Computed values

r2SCAN gives CoRhTaZn(110) [F-43m, #216] (6.4 Å thick film) (remark: doubtful: it includes the strain energy of another functional's geometry) a surface energy of 2.34 J/m².
GAM gives Au9Sn(010) [C2/m, #12] (8.3 Å thick film) (remark: doubtful: it includes the strain energy of another functional's geometry) a surface energy of 0.60 J/m².
PBEsol gives CaRuSn(100) [P4/nmm, #129] (9.0 Å thick film) a surface energy of 1.28 J/m².
MACE-MPA-0 (machine-learned potential) predicts that MoTaW5(100) [Fmm2, #42] (7.9 Å thick film) has a surface energy of 3.73 J/m².
PET-OMat-S (machine-learned potential) gives the (110) surface of MnCo3Ga4 [P4/mmm] (7.9 Å film) a surface energy of 1.39 J/m².
BLYP gives CoPd2(001) [Immm, #71] (4.0 Å thick film) (remark: doubtful: it includes the strain energy of another functional's geometry) a surface energy of 1.15 J/m².
HSE06 predicts that GeMn2Rh3(11-20) [P-3m1, #164] (8.5 Å thick film) (remark: doubtful: it includes the strain energy of another functional's geometry) has a surface energy of 1.88 J/m².
CHGNet 0.3.0 (machine-learned potential) gives the (110) surface of CdSbO2Cl [P21/m] (6.6 Å film) a surface energy of 0.19 J/m².
HSEsol predicts that AgO4S(100) [I-4, #82] (11.7 Å thick film) (remark: doubtful: it includes the strain energy of another functional's geometry) has a surface energy of 0.16 J/m².
r2SCAN predicts that MoNb2V(110) [Fm-3m, #225] (8.9 Å thick film) has a surface energy of 2.48 J/m².
OFR2 gives AuPd3Sn(001) [C2/c, #15] (6.9 Å thick film) (remark: doubtful: it includes the strain energy of another functional's geometry) a surface energy of 1.18 J/m².
r2SCAN gives Ba3O6Tc(010) [C2/m, #12] (6.0 Å thick film) a surface energy of 0.57 J/m².
r2SCAN+D3(BJ)-ATM gives AgLa3Pd2(11-20) [R-3c, #167] (11.5 Å thick film) a surface energy of 1.01 J/m².
r2SCAN-L predicts that the (001) surface of Ca8Mg2Rh [C2/m] (13.4 Å film) (remark: doubtful: it includes the strain energy of another functional's geometry) has a surface energy of 0.51 J/m².
MEAM (force field) gives FeMn3(10-11) [P6_3/mmc, #194] (11.5 Å thick film) a surface energy of 1.79 J/m².
PBEsol predicts that the (001) surface of CoNi2 [Immm] (14.7 Å film) has a surface energy of 2.78 J/m².
r2SCAN gives the (010) surface of SrSbS2I [P21/m] (13.1 Å film) (remark: doubtful: it includes the strain energy of another functional's geometry) a surface energy of 0.25 J/m².
PET-OMat-S (machine-learned potential) gives the (100) surface of CaMnRhP2 [I-4m2] (7.9 Å film) a surface energy of 1.34 J/m².
rev-vdW-DF2 gives the (11-20) surface of Y5P4Sb [R-3m] (6.0 Å film) (remark: doubtful: it includes the strain energy of another functional's geometry) a surface energy of 1.66 J/m².
HISS gives AuMoV2(110) [P4/mmm, #123] (11.0 Å thick film) (remark: doubtful: it includes the strain energy of another functional's geometry) a surface energy of 2.20 J/m².
PBEsol gives Cd3Zr(111) [Pm-3m, #221] (7.5 Å thick film) a surface energy of 1.29 J/m².
LDA predicts that Pb5S3SeTe(100) [Imm2, #44] (6.4 Å thick film) (remark: doubtful: it includes the strain energy of another functional's geometry) has a surface energy of 0.67 J/m².
HSE06 gives Ag4Se4Si(010) [Cm, #8] (8.8 Å thick film) (remark: doubtful: it includes the strain energy of another functional's geometry) a surface energy of 0.17 J/m².
BEEF-vdW gives NiSi2Zr(001) [Cmcm, #63] (3.8 Å thick film) (remark: doubtful: it includes the strain energy of another functional's geometry) a surface energy of 1.59 J/m².
PBEsol predicts that Sc2Te3(010) [Immm, #71] (14.4 Å thick film) has a surface energy of 0.35 J/m².
optB88-vdW gives O3SrZr(010) [C2/c, #15] (10.0 Å thick film) (remark: doubtful: it includes the strain energy of another functional's geometry) a surface energy of 1.42 J/m².
PBEsol gives the (111) surface of MnIr3 [Pm-3m] (8.7 Å film) a surface energy of 2.69 J/m².
PBEsol gives FeLiPtTi(110) [F-43m, #216] (6.2 Å thick film) a surface energy of 1.84 J/m².
HSE06 gives Ga2N7Sc5(100) [C2/m, #12] (9.8 Å thick film) (remark: doubtful: the cell, or its vacuum, may be too small for this result) a surface energy of 1.56 J/m².
HSE06 gives AlAs2In3N2(010) [Cm, #8] (3.6 Å thick film) (remark: doubtful: it includes the strain energy of another functional's geometry) a surface energy of 0.31 J/m².
PBEsol predicts that La5NiTe2(100) [Pbam, #55] (4.0 Å thick film) has a surface energy of 0.78 J/m².
r2SCAN gives the (110) surface of RhCoAl2 [Fm-3m] (4.1 Å film) a surface energy of 2.30 J/m².